Simulation summary

| Formula | Space group | System | Functional | Remark | Energy change of the overall reaction per etched atom [eV] |
|---|---|---|---|---|---|
| amorphous HfF4 | - | reaction Hf* + 4 F* + Al(CH3)3(g) → Hf vacancy + HfF3(CH3)(g) + AlF(CH3)2(g) at a top Hf atom (originally bonded to 6 F), 1.39 nm² cell | HSE06-D3(BJ)//r²SCAN+rVV10 | r2SCAN+rVV10 missed its lab check on which materials etch; one site of one small amorphous model | 2.83 |
| a-HfO<sub>2</sub> with an areal fluorine density of 6.7×10¹⁴ cm⁻² | - | reaction Hf* + 4 F* + CH3OH(g) → Hf vacancy + HfF3(OCH3)(g) + HF(g) at a top Hf atom (originally bonded to 5 F and 1 O), simulation cell with a 1.19 nm² cross-section parallel to the surface | rev-vdW-DF2//r²SCAN+rVV10 | r2SCAN+rVV10 missed its lab check on which materials etch; one patch of a glass that a learned potential made; the surface is metastable, as it has a lower form | 3.74 |
| HfF<sub>4</sub>(100) | - | reaction Hf* + 4 F* + 2 Hacac(g) → Hf vacancy + HfF2(acac)2(g) + 2 HF(g) at a top Hf atom (originally bonded to 6 F), simulation cell with a 1.52 nm² cross-section parallel to the surface | ωB97M-V//r²SCAN+rVV10 | r2SCAN+rVV10 missed its lab check on which materials etch | 2.93 |
| β-ZrF<sub>4</sub>(100) slab | - | reaction Zr* + 4 F* + SiH4(g) → Zr vacancy + ZrHF3(g) + SiH3F(g) at a top Zr atom (originally bonded to 6 F), simulation cell with a 1.54 nm² cross-section parallel to the surface | HSE06-D3(BJ)//r²SCAN+rVV10 | r2SCAN+rVV10 missed its lab check on which materials etch | 4.16 |
| bulk Al<sub>2</sub>O<sub>3</sub> crystal | R-3c | etch reaction 1/2 Al2O3(s) + 3 Hacnac(g) → Al(acnac)3(g) + 1.5 H2O(g) (acnac = 4-iminopent-2-en-2-olate) | RPBE//r²SCAN+rVV10 | only r2SCAN+rVV10 has a lab check's verdict | 0.41 |
| alpha-AlF<sub>3</sub>(11-20) | - | reaction Al* + 3 F* + 3 SiCl4(g) → Al vacancy + AlCl3(g) + 3 SiFCl3(g) at a top Al atom (originally bonded to 5 F), simulation cell with a 1.39 nm² cross-section parallel to the surface | HSE06-D3(BJ)//r²SCAN+rVV10 | r2SCAN+rVV10 missed its lab check on which materials etch | 3.07 |
| LaF<sub>3</sub>(0001) | - | reaction La* + 3 F* + HCl(g) → La vacancy + LaF2Cl(g) + HF(g) at a top La atom (originally bonded to 9 F), simulation cell with a 1.33 nm² cross-section parallel to the surface | rev-vdW-DF2//r²SCAN+rVV10 | r2SCAN+rVV10 missed its lab check on which materials etch | 5.39 |
| CuCl<sub>2</sub>(001) | - | reaction Cu* + 2 Cl* + en(g) → Cu vacancy + CuCl2(en)(g) (en = ethylenediamine) at a top Cu atom (originally bonded to 4 Cl), simulation cell with a 1.67 nm² cross-section parallel to the surface | HSE06-D3(BJ)//r²SCAN+rVV10 | not checked against measurements; a lower magnetic state may exist; its electronic state is in doubt | 1.79 |
| NiCl2(10-14) | - | reaction Ni* + 2 Cl* + PEt3(g) → Ni vacancy + NiCl2(PEt3)(g) at a top Ni atom (originally bonded to 5 Cl), 1.44 nm² cell | rev-vdW-DF2//r²SCAN+rVV10 | not checked against measurements; a structure isn't fully relaxed; another spin state is close in energy; its electronic state is in doubt | 0.70 |